Computed values

formula; case; functional; remark; result
Sb atom inserted into amorphous Si3N4; q = 0, average of the lowest-energy sites of the cells; r2SCAN meta-GGA; "a learned potential made the glass; charge or spin leaves the guest in some cells; the guest binds to a flaw of the glass in some cells"; net atomic charge of Sb from Bader analysis 0.71 e
Sb atom inserted into amorphous Ru72B28; relaxed from the largest voids, site-averaged; r2SCAN meta-GGA; a learned potential made the glass; "net Bader charge on Sb in the relaxed resting position 0.51 e; Bader volume of Sb at rest 16.3 Å3; m_Sb at the local minimum 0 Bohr magnetons; shortest Sb–X distance (X = any atom), relaxed geometry 2.53 Å"
Sb at an Ir site in a-Ir45Ta55; site-averaged; r2SCAN meta-GGA; a learned potential made the glass; "net atomic charge of Sb from Bader analysis -0.16 e; atomic volume of Sb from Bader analysis 18.8 Å3; magnetic moment of Sb 0 Bohr magnetons; dNN of Sb 2.62 Å"